Calculated properties

| crystal | space group | case | method | remark | result |
|---|---|---|---|---|---|
| gas-phase reaction AlCl2(hfac) → AlCl2 + hfac | - | hfac: hexafluoroacetylacetonato | ωB97M-V//PBE0-D3(BJ) | not checked against measurements | bond-breaking enthalpy at 298 K 577.7 kJ/mol; reaction Gibbs free energy at 298 K and 1 bar 512 kJ/mol; reaction Gibbs free energy at 500 K and 1 bar 465 kJ/mol; reaction Gibbs free energy at 700 K and 1 bar 419 kJ/mol |
| decomposition of adsorbed CCHCCHCO to adsorbed CHCCHC and adsorbed CO on the Ru(0001) surface | - | - | RPBE//rev-vdW-DF2 | not checked against measurements | ΔE_rxn (species adsorbed separately) -0.72 eV |
| alpha-Al₂O₃ | R3̄c, #167 | Na at an interstitial site, most stable configuration on the diffusion path | r²SCAN | not checked against measurements | lowest diagonal component of the elastic dipole tensor in its principal axes, for charge state +1 and a Fermi level at the valence band edge (positive if it swells the crystal) 8.5 eV; intermediate principal value of the elastic dipole tensor (positive = expansive) for charge state +1, Fermi level at the VBM 8.5 eV; largest principal elastic dipole component, q = +1, Fermi level referenced to and set at the VBM (positive sign for lattice dilation) 30.1 eV |
| HfCl₃ + rearranged NSi₂H₆⁺ + 2e⁻ channel in the electron ionization of gas-phase HfCl₃(NSi₂H₆) | - | - | B2GP-PLYP-D3(BJ)//ωB97X-D3(BJ) | not checked against measurements | thermochemical threshold at 0 K 10.93 eV |
| wet-etch step in which H₃PO₄ in water breaks the Si-N bond of the SiBN cluster model Si(NH₂)₃-NHBH₂ | - | extra explicit waters: 3, etchant: 1 M, mechanism: associative | PBE0-D3(BJ)/SMD//B3LYP-D4 | this method missed its lab check; probably overstates the barrier, as another protonated group would leave first; ωB97M-V's Si-N barriers are far below those from measured etch rates | Gibbs free energy barrier at 25 °C (largest rise from the reactants or any preceding minimum) 98.8 kJ/mol; log10(k_Eyring/s⁻¹) per bond at 25 °C with 1 mol/L etchant -4.5 |
| germanium-doped Hf₀.₅Zr₀.₅O₂ in the polar Pca2_1 phase, Ge on 6.25% of cation sites | - | (001) layer strained biaxially by -3%, random alloy modelled by a single Hf₁₅Zr₁₅Ge₂O₆₄ SQS, no domain walls, long axis as 1 and polarization direction as 3, fluorite taken as the nonpolar reference | r2SCAN+rVV10 | functionals disagree widely | clamped-ion piezoelectric coefficient e33 0.61 C/m²; ion-relaxation contribution to e33 -1.10 C/m² |
| an isolated pair of neutral Mg and Ge atoms | - | lowest electronic state found, head-on collision, by centre-of-mass energy | scalar-relativistic MP2 | not checked against measurements | distance of closest approach at 1 eV 1.976 Å; distance of closest approach at 3 eV 1.802 Å; distance of closest approach at 10 eV 1.515 Å; distance of closest approach at 30 eV 1.191 Å; distance of closest approach at 100 eV 0.897 Å; distance of closest approach at 300 eV 0.680 Å |
| CuAu-ordered AlAs₂Ga | P4̄m2, #115 | Pt substituting for Ga, alloy with an ordered atomic arrangement | r2SCAN with HSE06 band edges | - | minimum stable charge q_min -2 e |
| gaseous Hdmae⁺ | - | doublet, cation of: 2-dimethylaminoethanol | ωB97X-D3(BJ) | - | net Hirshfeld spin population at the N site 0.64; lowest net spin N_α − N_β on one CH₂ group (Hirshfeld partitioning) 0.05; Hirshfeld spin pop. per CH₂ group (max) 0.06; unpaired spin population on the OH group from Hirshfeld analysis 0.01 |
| gas-phase reaction Rh(Me-amd)(cod) + H2 → RhH(cod) + HMe-amd | - | Me-amd: N,N'-dimethylacetamidinato, cod: 1,5-cyclooctadiene | transition-state theory on ωB97M-V//PBE0-D3(BJ) | not checked against measurements; the saddle lies below the separated products; oxidative addition wasn't searched | log10 k_eff (s⁻¹) per molecule at 100 Pa co-reactant pressure and 200 °C -4.6; log10 k_eff (s⁻¹) per molecule at 100 Pa co-reactant pressure and 300 °C -3.2; log10 k_eff (s⁻¹) per molecule at 100 Pa co-reactant pressure and 400 °C -2.2 |
| CuAl2 | I4/mcm | interstitial Br, most stable site, Br next to 4 Al and 4 Cu, host Al displaced off the lattice sites, Br taken from Br2 gas | r2SCAN+rVV10 on rescaled r2SCAN geometries | not checked against measurements; the small cell strains the interstitial, raising its energy | heat of solution without zero-point correction 2.43 eV; zero-point-corrected dissolution energy (zero-point term from r²SCAN) 2.45 eV |
| Si(111) with each topmost Si atom capped by a single H | - | band of the antisymmetric deformation of CH3 bonded to N (mixed with the umbrella of CH3 bonded to N; the lower in wavenumber of 2 such; 3 modes per cell) at the reacting site after the step Si-H* + Hf(NEtMe)4 → Si-Hf(NEtMe)3* + HNEtMe, slab model with a cell area of 1.2 nm² | rev-vdW-DF2 | the product may have lower forms | intensity-weighted mean harmonic frequency 1397 cm^-1 |
| Laves phase Cu₃Mg₂Si | - | cell and coordinates from the r²SCAN meta-GGA | HSE06 + Boltzmann transport with a constant mean free path | the same calculation in r2SCAN missed its lab check; so anisotropic that a polycrystal's value can lie far from the mean | normal Hall coefficient at 295 K (low field along a, negative for n-type conduction) 1.33 ×10⁻¹⁰ m³/C; low-field ordinary R_H (295 K, H ∥ c) 1.33 ×10⁻¹⁰ m³/C; direction-averaged ordinary low-field Hall coefficient R_H at 295 K (negative for electrons) 1.33 ×10⁻¹⁰ m³/C |
| otherwise adsorbate-free Ge(001)-(2×1) | - | reaction Cl* + H* → HCl(g) (recombinative desorption) at neighbouring atoms of two dimers in one row (Ge-Cl and Si-H), 2.56 nm² simulation cell | HSE06-D3(BJ)//r2SCAN+rVV10 | not checked against measurements | net reaction energy to the desorbed, separated products 2.06 eV |
| amorphous mixed oxide of indium, gallium and zinc in the atomic proportions 2:1:1 | - | O atom (bonded to 2 In and 1 Ga at 2.02 to 2.06 Å), quenched, defect-free, sample ID 7 | LAK on r2SCAN geometries | such values missed their lab check; a learned potential made the glass | ¹⁷O quadrupole coupling C_Q (eQV_zz/h) 5.26 MHz |
| bixbyite In2O3 | Ia-3 | interstitial Li, in the lowest form on its migration path | GGA-PBEsol | not checked against measurements | ΔV_rel (q = +1, E_F = E_V) 6.1 Å³; relaxation volume ΔV_rel of the +1 charge state, Fermi energy at the conduction band edge 11.4 Å³ |
| the gas-phase dissociative ionization e⁻ + WCl2(OH) → WCl(OH) + Cl⁺ + 2 e⁻ | - | - | ωB97M-V//ωB97X-D3(BJ) | not checked against measurements; a ground state's spin is unsure | thermochemical threshold at 0 K 17.10 eV |
| gas-phase ion-pair production with cation rearrangement (e⁻ + Ta(CF₃)Cl₄ → Ta(CF₃)Cl₃⁺ + Cl⁻ + e⁻) | - | - | ωB97M-V//ωB97X-D3(BJ) | not checked against measurements | thermochemical threshold at 0 K 6.84 eV |
| elementary step CH₃N(CH₂)CH₂CH₂N(CH₃)CH₃* → CH₃N(CH₂)CH₂CHN(CH₃)CH₃* + H* at the Co/Si-terminated (100) surface of CoSi | - | - | rev-vdW-DF2 | this method missed its lab check | E_TS − E_IS, with the adsorbed reactant as initial state 1.06 eV |
| amorphous mixed oxide of indium, gallium and zinc in the atomic proportions 1:1:4 | - | O atom (bonded to 2 In and 2 Zn; 3.02 Å from the defect) at interstitial H (charge +1; as a hydroxyl; nearest metals In at 2.5 Å, Zn at 2.5 Å, Zn at 2.5 Å, Zn at 2.7 Å and In at 2.8 Å) | r²SCAN | not checked against measurements; a learned potential made the glass; includes a lasting rearrangement of the glass; without the cell's charged background, about 0.2 eV higher per unit of positive charge; with the core hole its sign may differ | initial-state ΔBE(O 1s) vs. the O mean in the defect-free film -0.18 eV; O 1s binding energy shift without final-state effects, relative to the same atom in the absence of the defect -0.11 eV |
| B₄Ir₄Y | P4₂/n, #86 | cell and coordinates from the r²SCAN meta-GGA | LAK + Boltzmann transport with a constant relaxation time | the same calculation in r2SCAN missed its lab check on Hall coefficients for a constant mean free path; so anisotropic that a polycrystal's value can lie far from the mean | normal Hall coefficient at 295 K (low field along a, negative for n-type conduction) 6.03 ×10⁻¹⁰ m³/C; low-field ordinary R_H (295 K, H ∥ c) -5.59 ×10⁻¹⁰ m³/C; direction-averaged ordinary low-field Hall coefficient R_H at 295 K (negative for electrons) 2.15 ×10⁻¹⁰ m³/C |
| gaseous SrCp2 | - | name: bis(cyclopentadienyl)strontium | binary-encounter-Bethe (BEB) theory on Hartree-Fock orbitals with an ωB97M-V threshold | not checked against measurements | total electron ionization cross section at 10 eV 1.64 Å²; total electron ionization cross section at 12 eV 3.42 Å²; total electron ionization cross section at 15 eV 6.09 Å²; total electron ionization cross section at 20 eV 11.3 Å²; total electron ionization cross section at 30 eV 18.9 Å²; total electron ionization cross section at 50 eV 24.7 Å² |
| monoclinic (P21/c) ZrO2 with Al on 12.5% of the cation sites, Ti on 6.25% of the cation sites and compensating vacancies on 3.12% of the O sites | - | stress-free, one quasi-random Zr26Al4Ti2O62 cell | HSE06 | - | mean static k value at fixed strain 19.9; smallest eigenvalue of the static ε_r tensor at zero strain change 16.5; intermediate principal static dielectric constant at constant strain 19.4; largest principal static relative permittivity ε^S 23.8 |
| first transition state for Y-O bond cleavage by HF with H₃O⁺ in the Y₂O₃ cluster model Y(OH)F(H₂O)-OY(OH)₂(H₂O) in water | - | 3 further explicit waters, etchant at 1 mol/L, its parts already together, a path on which the metal first binds the new group; at this point: Y-F forms | B3LYP-D4/C-PCM | - | Y–O_LG distance (LG: leaving group) 2.227 Å; unsigned wavenumber of the imaginary mode 99 cm^-1; forming Y–F bond distance 3.095 Å; angle θ between the incipient bond and the bond to the leaving group (LG) 85 degrees |